{"compound": "Al impurity in Au", "method": "r²SCAN", "slope of SFE versus solute concentration [mJ/m² per at.%]": -1.716, "stacking-fault energy γ_SF of the unalloyed metal [mJ/m²]": 32.428, "volume misfit of the solute atom [Å^3]": -2.907}
{"compound": "Sb(0001) bonded to MoSi2(110)", "method": "r2SCAN+rVV10", "separation work [J/m^2]": 1.34, "θ_c [°]": 0, "interface distance d_int [Å]": 2.22}
{"compound": "AlNbO4(001) covered by NiB(010)", "method": "r2SCAN+rVV10 with HSE06 band edges", "remark": "this method failed a lab check: a barrier's change between two metals on one substrate", "n-type barrier height [eV]": 1.04, "p-type barrier height [eV]": 4.07}
{"compound": "P42/mmc PtS(100) on Immm Sr2PdO3(001)", "method": "r2SCAN+rVV10", "ideal work of separation (W_sep) [J/m^2]": 1.41, "shortest interatomic distance across the interface [Å]": 1.93, "interfacial dipole energy [eV]": 1.76}
{"compound": "LaCd(100) grown on ZrCoBi(100)", "method": "r2SCAN+rVV10", "remark": "this method failed a lab check: work of separation", "ideal work of separation (W_sep) [J/m^2]": 2.32}
{"compound": "a-SiO2–Ga2AsSb interface", "method": "r2SCAN with hybrid band edges", "remark": "a learned potential made the glass; this method failed its lab check", "CBO (SiO2 minus Ga2AsSb) [eV]": 3.805, "VBO (barrier for holes from Ga2AsSb into SiO2) [eV]": 5.62}
{"compound": "Sc2S3(001)/ZnAl2S4(110) interface", "method": "r2SCAN+rVV10 with HSE06 band edges", "valence band discontinuity ΔE_v (positive if higher in Sc2S3) [eV]": 0.94, "conduction band discontinuity ΔE_c (positive if higher in Sc2S3) [eV]": -0.54}
{"compound": "MgSc2S4(110) grown on BP(110)", "method": "r2SCAN+rVV10", "ideal work of separation (W_sep) [J/m^2]": 0.81, "shortest interatomic distance across the interface [Å]": 1.92, "interfacial dipole energy [eV]": -0.08}
{"compound": "C in place of As at the interface of In0.25Ga0.75As on GaAs(001)", "system": "1.56×10¹⁴ per cm²", "method": "r²SCAN", "energy at the As site in bulk GaAs relative to the main interface site [eV]": 0.10, "energy change on moving the impurity from the main interface site to the arsenic site in the eighth atomic layer of GaAs [eV]": 0.10, "total energy with the impurity replacing As in the fourth atomic layer of GaAs minus that with it at the main interface site [eV]": 0.09, "relative energy (As site in the 2nd atomic layer of GaAs vs. main interface site) [eV]": 0.08, "energy difference ΔE for As-site substitution in the first In0.25Ga0.75As atomic layer, measured from the main interface site [eV]": 0.00, "energy at the As site in bulk In0.25Ga0.75As relative to the main interface site [eV]": -0.02}
{"compound": "P63/mmc Hf(0001) on P63mc InN(11-20)", "method": "r2SCAN+rVV10", "shortest interatomic distance across the interface [Å]": 2.01, "interfacial dipole energy [eV]": -0.10}
{"compound": "film of NiSi2 on Si(001)", "method": "r²SCAN", "interfacial energy γ [J/m^2]": 0.50}
{"compound": "GaAs1−xPx (x = 0.1875)/In0.375Al0.625As0.25P0.75 heterostructure (substrate: AlP0.6875Sb0.3125(001))", "method": "HSE06+SOC", "conduction band discontinuity ΔE_c (positive if higher in In0.375Al0.625As0.25P0.75) [eV]": 0.070, "valence band discontinuity ΔE_v (positive if higher in GaAs0.8125P0.1875) [eV]": 0.616, "computed E_g(GaAs0.8125P0.1875) [eV]": 1.374, "computed E_g(In0.375Al0.625As0.25P0.75) [eV]": 2.060}